- ordered CaIn<sub>0.8</sub>Al<sub>0.2</sub> in No. 123: rev-vdW-DF2 (remark: doubtful: it includes the strain energy of another functional's geometry) ΔE<sub>f</sub> -0.46 eV per atom
- IrPtTi<sub>6</sub> in No. 200: SevenNet-l3i5 (machine-learned potential) ΔE<sub>f</sub> -0.64 eV per atom
- As<sub>2</sub>Mo<sub>2</sub>P in No. 44, Imm2 chemical order, 30% hetero-pairs: optB88-vdW (remark: doubtful: it includes the strain energy of another functional's geometry) ΔE<sub>f</sub> -0.25 eV per atom
- N<sub>2</sub>TaY in No. 156, P3m1 chemical order, 38% hetero-pairs: r2SCAN ΔE<sub>f</sub> -1.56 eV per atom
- Lu2AsTe in P3m1: PET-OMAD-S (machine-learned potential) ΔE<sub>f</sub> -1.24 eV per atom
- B<sub>3</sub>N in No. 65: rev-vdW-DF2 ΔE<sub>f</sub> 0.53 eV per atom
- C<sub>4</sub>Hf<sub>4</sub>Zr in No. 87: r2SCAN ΔE<sub>f</sub> -1.06 eV per atom
- AlAu<sub>2</sub>GaSe<sub>4</sub> in No. 23: PBEsol+D3 ΔE<sub>f</sub> -0.38 eV per atom
- Al<sub>6</sub>Cu<sub>3</sub>Ir in No. 156: r2SCAN ΔE<sub>f</sub> -0.45 eV per atom
- Br<sub>4</sub>ClCs<sub>2</sub>In in No. 107: PBEsol ΔE<sub>f</sub> -1.54 eV per atom
- C<sub>9</sub>H<sub>3</sub>Br<sub>2</sub>NO<sub>2</sub>S in No. 15: LDA (remark: doubtful: it includes the strain energy of another functional's geometry) ΔE<sub>f</sub> -0.07 eV per atom
- BiP<sub>2</sub>Sc<sub>3</sub> in No. 194: rSCAN (remark: doubtful: it includes the strain energy of another functional's geometry) ΔE<sub>f</sub> -1.41 eV per atom